| Crystal | System | Method | Remark | Net Al growth per cycle (100 °C) [atoms/nm²] | Net Ni growth per cycle (100 °C) [atoms/nm²] | Net Al growth per cycle (200 °C) [atoms/nm²] | Net Ni growth per cycle (200 °C) [atoms/nm²] |
|---|---|---|---|---|---|---|---|
| thermal ALD of NiAl on Al-terminated NiAl(100) from NiCp(NO), then AlH3(N(CH3)3) | doses: 10 Pa for 2 s then 100 Pa for 10 s, with 5 s purges | a mean-field microkinetic model on RPBE//rev-vdW-DF2 (worse than guessing on published processes) | this model missed its lab check; growth from the precursor alone may be false; the precursor already loosens a ligand as it lands; the model has no sink for the precursor's carbon, so any that stays limits growth; saturation is unsure, as dense layers rebuild the surface; no growth of NiAl, with solid AlN favoured; that may be false, as this functional puts deposition too far uphill; the co-reactant alone keeps depositing its own metal | 0.00 | 0.00 | 0.00 | 0.00 |